Computed values

With transition-state theory on r2SCAN+rVV10, we obtain for one Xe atom in amorphous SiCN:H with a hydrogen content of 21 at.% (simulation cell Si₄₆N₃₂C₂₆H₂₈) (bottleneck ring of one model cell (9 Si, 4 C, 5 N), center-to-nearest-atom distance 1.3 Å in the undisturbed glass, minimum contact distance 2.36 Å (Xe···H)) (remark: not checked against measurements; the glass is a bond-switching model; uncertain by an order of magnitude or more; a real film may be far more permeable) a log10 of the permeability in mol/(m s Pa) (that cell's, dilute gas, 25 °C) of -95.9, a log10 of the permeability in mol/(m s Pa) (that cell's, dilute gas, 200 °C) of -65.8 and a log10 of the permeability in mol/(m s Pa) (that cell's, dilute gas, 400 °C) of -50.6.

With r2SCAN+rVV10, we obtain for GeH₄ on clean Cu(111) (associative (non-dissociative) adsorption at 1.14 nm⁻²) (remark: at best metastable, as a reacted form is lower in r2SCAN+rVV10) a net Bader charge on the adsorbate of 0.02 e and a work function change on adsorption of -0.56 eV.

With LDA on r2SCAN+rVV10 geometries, we obtain for a freestanding (111)-oriented HfO₂ thin film 5 cation layers thick, cut from the ferroelectric orthorhombic Pca2_1 phase ([001] polar axis, oxygen replaced with nitrogen on the positive face and with fluorine on the negative, 1 per face per 45 Å² cell) (remark: not checked against measurements) a surface energy (mean of both faces, relative to the crystal and free HF and NH3 and H2O at 0 K) of 1.7 J/m², an energy relative to the bulk monoclinic (P21/c) phase and free HF and NH3 and H2O at 0 K of 519.9 meV per cation, an energy of the crystal that it was cut from relative to the bulk monoclinic (P21/c) phase of 48.6 meV per cation, an energy change from the bare film (per pair of charges put on the faces, taking up HF and NH3 and giving off H2O, negative if favorable) of 0.070 eV and a vacuum level at the polarization's positive face minus that at its negative face of -0.39 eV.

Calculations on a metal-ferroelectric-metal stack of (111)-oriented Pca2_1 Hf₀.₅Zr₀.₅O₂ and Ir(111) electrodes at zero bias (8 cation planes in the ordered alloy film, lattice mismatch taken up by straining the fcc iridium, sharp-interface monodomain model, polarization relative to the cubic fluorite parent) with LDA on r2SCAN+rVV10 geometries (remark: not checked against measurements) yield an out-of-plane electric field in the film (negative if it opposes the polarization) of 0.6 MV/cm.

Calculations on SiH2(NEt2)2 adsorbed on bare AlN(10-10) (associative (non-dissociative) adsorption at 0.59 nm⁻²) with HSE06-D3//r2SCAN+rVV10 (remark: not checked against measurements; partly dissociated, with a bond stretched by over 18%) yield an adsorption energy (negative if bound) of -4.94 eV.

Calculations on the gas-phase DEA reaction SiF₃Br + e⁻ → SiF₃⁻ + Br with B2GP-PLYP-D3(BJ)//ωB97X-D3(BJ) (remark: not checked against measurements) yield a thermochemical threshold energy at 0 K of 1.86 eV.

Calculations on an inhibitor layer of ethanethiol (bound by EtSH → C2H5S* + ½ H2) on clean ruthenium (0001) surface (1.57 nm² periodic slab model) with rev-vdW-DF2//r2SCAN+rVV10 (remark: r2SCAN+rVV10 missed its lab check on layers' densities and losses) yield a reaction energy per added molecule (from 4.4 to 5.1 per nm²) of -1.58 eV, a reaction energy per added molecule (from 5.1 to 5.7 per nm²) of -1.34 eV, a reaction energy per added molecule (from 5.7 to 6.3 per nm²) of -0.95 eV and a reaction energy per added molecule (from 6.3 to 7 per nm²) of -0.23 eV.

Calculations on the gas-phase reaction GeMe3I → GeMe3 + I with a collision-limit estimate on ωB97M-V//PBE0-D3(BJ) (remark: not checked against measurements) yield a log10 of an upper bound on the high-pressure rate constant in s⁻¹ (200 °C) of -15.9, a log10 of an upper bound on the high-pressure rate constant in s⁻¹ (300 °C) of -10.2 and a log10 of an upper bound on the high-pressure rate constant in s⁻¹ (400 °C) of -6.3.

Calculations on the reaction SiH2Br* → SiH2* + Br* on Si/Ti-terminated C54-TiSi2(131) (axes a < b < c) with rev-vdW-DF2 (remark: not checked against measurements) yield a reaction energy (each species adsorbed separately) of -0.85 eV.

With r2SCAN+rVV10, we obtain for CF₄ on Si₀.₅Ge₀.₅(100)-(2×1):H, one H on every dimer atom (associative (non-dissociative) adsorption at 0.82 nm⁻²) (remark: one random arrangement of the alloy) a net Bader charge on the adsorbate of -0.04 e and a vacuum level shift on adsorption of -0.02 eV.

Calculations on the reaction Si-OH + H2O → Si-OH + H2O of one molecule with one Si-OH bond in amorphous Si₃₆O₇₅H₆ cell representing SiO₂ with one OH per six silicon atoms (at one typical 1.61 Å bond of the attacked SiO4 unit, leaving O attached to 1 H and 1 Si, its other bond at 127° to this one) with r2SCAN+rVV10 (remark: not checked against measurements; the glass is a bond-switching model) yield an energy of the molecule beside the bond before it reacts (relative to the free gas and the empty glass) of -0.56 eV.

Calculations on interstitial Cu at the I3 (T2) stacking fault on (0001) in germanium (space group P6₃/mmc, No. 194) (charge state +1) with PBEsol on rescaled r2SCAN geometries (VASP) (remark: not checked against measurements; the reference site may not be converged) yield a segregation energy (on the lowest site in or beside the fault, negative if bound) of 0.050 eV.

Calculations on fcc Al(111) under a thin melt-quenched TiN layer (layer of 43 atoms per nm², mean of 2 samples, 111 Å² surface cell) with LAK + Boltzmann transport (remark: the same calculation in r2SCAN missed its lab check; a learned potential made the layer; so thin a layer can crystallize, which makes the result depend on the cell) yield a diffuseness 1 - p of electron scattering (share of drift momentum lost, 0 if specular) of 0.938 and an added resistivity times thickness per surface of a thick film of 9.06 μΩ cm nm.

Calculations on the reaction SnCl₂(NH₂)₂(g) + e⁻ → SnCl₂(NH₂)⁺(g) + NH₂⁻(g) + e⁻ with B2GP-PLYP-D3(BJ)//ωB97X-D3(BJ) (remark: not checked against measurements) yield a thermochemical threshold energy at 0 K of 10.36 eV.

With transition-state theory on ωB97M(2)//PBE0-D3(BJ), we obtain for the gas-phase reaction TaF4(NHtBu) → TaF4(NH2) + Me2C=CH2 (remark: not checked against measurements) a log10 of the high-pressure rate constant in s⁻¹ (200 °C) of -11.5, a log10 of the high-pressure rate constant in s⁻¹ (300 °C) of -6.9 and a log10 of the high-pressure rate constant in s⁻¹ (400 °C) of -3.7.

With transition-state theory on r2SCAN-D4//PBE0-D3(BJ), we obtain for the gas-phase reaction SiH2Me2 + HF → SiH2MeF + CH4 (remark: not checked against measurements; the barrier from the reactants' complex may be much higher) a log10 of the rate per molecule in s⁻¹ under 100 Pa of the co-reactant (200 °C) of -10.8, a log10 of the rate per molecule in s⁻¹ under 100 Pa of the co-reactant (300 °C) of -8.4 and a log10 of the rate per molecule in s⁻¹ under 100 Pa of the co-reactant (400 °C) of -6.7.

With HSE06 ΔSCF on r2SCAN geometries, we obtain for an In atom (neighbours O at 2.13, 2.23, 2.24, 2.25, 2.26 and 2.29 Å; nearest metal Ga at 3.34 Å; 2.57 Å from the defect) at interstitial H (charge +1; as a hydroxyl; nearest metals In at 2.6 Å, Zn at 2.6 Å, In at 2.6 Å, In at 2.6 Å and In at 2.7 Å) in amorphous indium gallium zinc oxide with an atomic ratio of In:Ga:Zn = 5:1:3 (remark: not checked against measurements; a learned potential made the glass; without the cell's charged background, about 0.2 eV higher per unit of positive charge) a core-level In 3d binding-energy shift (relative to its element's mean in the defect-free film) of 0.28 eV.

Calculations on a Zn atom (bonded to 4 O; 3.90 Å from the defect) at an O vacancy (charge 0; the missing O was bonded to 1 Ga and 3 Zn; nearest metals Zn at 2.1 Å, Zn at 2.1 Å, Zn at 2.5 Å, Ga at 2.6 Å and Ga at 3.1 Å) in amorphous In-Ga-Zn oxide (In:Ga:Zn = 1:3:6) with r2SCAN meta-GGA (remark: not checked against measurements; a learned potential made the glass; with the core hole its sign may differ) yield an initial-state Zn 1s binding-energy shift (relative to its element's mean in the defect-free film) of 0.04 eV and an initial-state Zn 1s binding-energy shift (relative to the same atom without the defect) of 0.05 eV.

Calculations on gadolinium–germanium co-doped tetragonal Hf₀.₅Zr₀.₅O₂ (P42/nmc), on 12.5% and 6.25% of cation sites respectively, with 3.12% of O sites vacant as compensation (fully relaxed, single Hf₁₃Zr₁₃Gd₄Ge₂O₆₂ SQS) with DFT-LDA (remark: not checked against measurements) yield a mean optical permittivity of 5.20.

With DD-PBE0, we obtain for O interstitial in amorphous In-Ga-Zn-O (In:Ga:Zn = 2:1:2) (at a site where it rests at charge 0 as a peroxide ion, with O bonded to Ga at 2.12 Å, In at 2.23 Å, and O bonded to Ga at 1.94 Å, Zn at 1.97 Å) (remark: a learned potential made the glass; not checked against measurements, and a related check on crystals missed; a single hole may be bound too weakly; one site in one model) a transition level below conduction band (0/-1) of 0.60 eV, a transition level below conduction band (-1/-2) of 1.47 eV, a transition level above valence band (0/-1) of 2.61 eV and a transition level above valence band (-1/-2) of 1.75 eV.

Calculations on Si-site Ir in beta-trisilicon tetranitride (space group P6₃/m, No. 176) (most stable geometry for each charge state) with HSE06 hybrid DFT (remark: the spin is unsure; the supercell may bias an open shell's anisotropy; not checked against measurements) yield a change in formation energy at a hydrostatic volume change of -1.5% (charge -1, Fermi level at the valence band top) of 200 meV, a change in formation energy at a hydrostatic volume change of +1.5% (charge -1, Fermi level at the valence band top) of -205 meV, a change in formation energy at -2% biaxial strain in the (001) plane (charge -1, Fermi level at the valence band top) of 259 meV, a change in formation energy at +2% biaxial strain in the (001) plane (charge -1, Fermi level at the valence band top) of -394 meV, a change in formation energy at -1% strain under uniaxial stress along [100] in the most favourable orientation (charge -1, Fermi level at the valence band top) of -54 meV and a change in formation energy at +1% strain under uniaxial stress along [100] in the most favourable orientation (charge -1, Fermi level at the valence band top) of -194 meV.

Calculations on an O atom (bonded to 1 In, 1 Ga and 1 Zn at 1.86 to 2.02 Å) in amorphous InGaZnO4 of low density (4.75 g/cm³) (defect-free, quenched sample 7) with HSE06 on r2SCAN geometries (remark: such values missed their lab check; a learned potential made the glass) yield a quadrupole coupling C_Q of ¹⁷O of 5.36 MHz.

Calculations on the aqueous GaF₂(H₂O)-OGa(OH)₂(H₂O) + HF + H₃O⁺ reaction (Ga–O cleavage, Ga₂O₃ cluster model) (explicit solvation by 3 extra waters, 1 molar etchant in preassociated form, bond from metal to entering group formed first) with LC-ωPBE-D3(BJ)/SMD//B3LYP-D4 (remark: this method missed its lab check; the change with temperature is unreliable; the metal has fewer neighbors than in many solids, so may react far more easily than its film; the metal may hold too few waters; ωB97M-V's barriers on metals are below measured ones; forms with a further bridge, which can be much lower, were left out) yield a log10 of the Eyring rate per bond in s⁻¹ (80 °C, 1 mol/L of preassociated etchant) of 7.8.

Calculations on the reaction Mo(CH3C(CH2)(CH3)N)((CH3)3CN)(N(CH3)2)2* → Mo((CH3)3CN)(N(CH3)2)2* + CH3C(CH2)(CH3)N* on Mo(321) with rev-vdW-DF2 (remark: this method missed its lab check) yield an activation barrier from the adsorbed reactant of 0.88 eV.

Calculations on a C atom (in a molecule with no bond to the surface; bonded to 2 O and C) of intact adsorbed acetic acid on hydroxylated α-cristobalite SiO₂(101) (single silanols, 4.9 OH/nm²) (coverage 0.61 × 10¹⁴ cm⁻²) with PBEsol ΔSCF on r2SCAN+rVV10 geometries (remark: its lab check passed, but had no case like this; less sure, as electrons probably drifted into a level that the hole pulls down) yield a core-level C 1s binding energy (from the vacuum level of the adsorbate-free surface, calibrated to one measured line) of 295.18 eV.

With rev-vdW-DF2, we obtain for the reaction Mo(OH)Cl4* → MoOCl4* + H* on Si-terminated Mo3Si(110) a O-H distance in the transition state (breaking bond) of 1.35 Å, a magnitude of the transition state's imaginary frequency (rigid slab) of 1419 cm-1, a net Bader charge on the adsorbate in the transition state of -2.07 e and a zero-point correction to the forward barrier of -0.19 eV.

With rev-vdW-DF2, we obtain for PO on Ni-terminated δ-Ni₂Si(100), indexed with b < a < c (remark: this method missed its lab check) a formation energy (against H2O(g), PH3(g) and H2(g)) of -1.05 eV.

With rev-vdW-DF2, we obtain for RhCl₃* on Al/Rh-terminated RhAl(110) (remark: this method missed its lab check; some starts fell apart, so it may be short-lived) an adsorption energy (negative if bound) of -4.64 eV and a formation energy (against Rh(s), HCl(g) and H2(g)) of -1.98 eV.

Calculations on monoclinic (P21/c) Hf0.5Zr0.5O2 with Ca on 3.12% of the cation sites and compensating vacancies on 1.56% of the O sites (clamped to the polar phase's (001) plane at -3% biaxial strain, in its own lowest orientation, one quasi-random Zr16Hf15CaO63 cell) with r2SCAN meta-GGA (remark: not checked against measurements) yield a computed band gap (counting any defect levels) of 4.2 eV.

With PBE0-D3(BJ)//ωB97X-D3(BJ), we obtain for the gas-phase dissociation InMe2(iBu) → InMe2 + iBu (remark: not checked against measurements) a bond dissociation energy at 0 K of 2.45 eV.

Calculations on the band of the bend of OH bonded to three Al (the lower in wavenumber of 2 such; 7 modes per cell) on chlorinated α-Al2O3(0001), with 5.1 terminal Cl and 5.1 bridging OH per nm² (slab model with a cell area of 1.4 nm²) with rev-vdW-DF2 (remark: not checked against measurements; less sure, as it couples to atoms that were held) yield an infrared intensity (per cell, field normal to the surface) of 230 km/mol.

With optB88-vdW//rev-vdW-DF2, we obtain for the dissociation of SiI₃OCH(CH₂N(CH₃)₂)(CH₃)* into SiI₂OCH(CH₂N(CH₃)₂)(CH₃)* and I* on Ni/Si-terminated NiSi(111) (remark: the same calculation in rev-vdW-DF2 missed its lab check; it probably has a faster way to split) an activation barrier from the adsorbed reactant of 0.26 eV and an energy of the transition state relative to the gas-phase reactant of -1.67 eV.